a free-standing (100) film of 6 cation layers cut from polar orthorhombic (Pca21) Hf0.5Zr0.5O2, polar axis c, Hf and Zr in alternate planes, 1×2 cell, bare, doped with 1 Ca for Hf and 1 O vacancy per 51 Å² cell, dopants in the middle layers
functional: one-shot HSE06 on r2SCAN+rVV10 orbitals and geometries
remark: not checked against measurements; the doped film is only metastable; the k-mesh can miss a band edge
ionisation energy (face with the higher vacuum level before doping): 8.31 eV
ionisation energy (face with the lower vacuum level before doping): 8.33 eV
electron affinity (face with the higher vacuum level before doping): 3.00 eV
electron affinity (face with the lower vacuum level before doping): 3.02 eV
calculated band gap (counting any surface states): 5.31 eV

monoclinic As2Se3 (P21/c), Ir_As center, occupying 4e with 3 Se neighbours at an average 2.43 Å
functional: HSE06
remark: a lower state may be missing; spin-orbit coupling matters here, and is left out; less sure for a partly filled d or f shell
transition level above valence band (0/-2): 1.49 eV
transition level below conduction band (0/-2): 0.55 eV

4H-CSi (P63mc), nearest-neighbor Mg_Si–Ti_Si pair, 4H polytype, charge 0, spin 1, on the quasi-cubic site of Si and the quasi-cubic site of Si, about C1 symmetry, nucleus: C with 3 Si at 1.84 to 1.87 Å and 1 Mg at 2.14 Å, 3.5 Å from the atom with the most spin
functional: r2SCAN on HSE06 geometries
remark: the ground state is unsure
net spin on the atom (in its Voronoi cell): 0.413 electrons

interstitial H in amorphous Ga2O3, 180-atom sample no. 5, Fermi level at the conduction band minimum, against ½H2
functional: HISS
remark: a learned potential made the glass; not checked against measurements
formation energy at the most stable site (charge +1): 0.10 eV

polar o-phase (Pca21) Hf0.5Zr0.5O2(001) with RuAl(110) top and bottom contacts shorted together, 8 cation planes thick, ordered alloy, CsCl-type RuAl strained to fit the film, abrupt single-domain model, polarization counted from cubic fluorite, with 1 O removed for each outermost cation at its top interface, polarized toward the top interface
functional: RPBE on r2SCAN+rVV10 geometries
remark: not checked against measurements; includes any change in the interface's reconstruction
energy change from the stoichiometric interface (relative to O2 at 0 K, uncorrected): 3.40 eV per O removed

carbon interstitial near the interface of nitrided SiO2 on polar 4H-SiC surfaces, 0.6 Å into the amorphous SiO2 from interface 2, the C face, (000-1), of 4H-SiC against nitrided SiO2, bonded to 1 N + 1 O + 1 Si at charge +2, bonded to 1 N + 1 O + 2 Si at charge -2
functional: TASK
remark: one site in one model; includes a wider rearrangement of the stack; the same calculation in HSE06 missed its lab check
transition level above valence band of 4H-SiC (0/-1): 2.73 eV

single-layer MoS2 with an amorphous SiO2 overlayer, Si atom (bonded to 4 O at 1.55 to 1.66 Å; 1.6 Å from the defect's centre; 2.4 Å into the amorphous SiO2 from the interface) at an O dangling bond (backed by one Si) (charge -1; 1.5 Å into the amorphous SiO2 from the interface) in a stack
functional: PBEsol ΔSCF on HSE06+D3(BJ) geometries
remark: atoms' shifts narrowly missed their lab check; one small model of the interface; the frozen core made Si's shifts 12% too large in test molecules
core-level Si 2p binding-energy shift (relative to the same atom without the defect): -2.13 eV
initial-state part of the Si 2p shift (relative to the same atom without the defect): -2.03 eV
final-state (screening) part of the Si 2p shift (relative to the same atom without the defect): -0.10 eV

HNMe2 adsorbed on hydroxylated α-Al2O3(1-102), with 4.1 terminal OH and 4.1 bridging OH per nm², coverage 0.82 per nm², intact
functional: RPBE-D3//r2SCAN+rVV10
remark: not checked against measurements
adsorption energy (negative if bound): -1.44 eV